Computed values

BiTaO4 (space group P21/c) was studied in DFT-r2SCAN, where its net magnetization equals 0.00 μB per atom.
NaLiSe (space group Pnma) was studied in DFT-PBE, where its net magnetization equals 0.00 μB per atom.
Ba3GeBr2 (space group Immm, No. 71) was studied in r2SCAN+rVV10, where its net magnetization equals 0.00 μB per atom.
SrCaZnBiAs (space group Cmc21) was studied in DFT-HSE06, where its net magnetization equals 0.00 μB per atom.